{"compound": "Al3As5Ga3Sb", "space_group": "P3m1, trigonal", "system": "-2% biaxial strain in the (0001) plane", "method": "GGA-PBEsol", "unit cell dimension a [angstrom]": 3.982, "c lattice constant [angstrom]": 20.11, "ρ_calc [g/cm^3]": 4.728, "average nearest-neighbor distance [angstrom]": 2.450, "shortest Al–X distance (X in the first shell) [angstrom]": 2.444, "longest Al bond length in the first coordination shell [angstrom]": 2.459}
{"compound": "Al2CoCu", "space_group": "P4/mmm, tetragonal", "method": "GGA-PBEsol", "volume [Å³ per atom]": 12.1}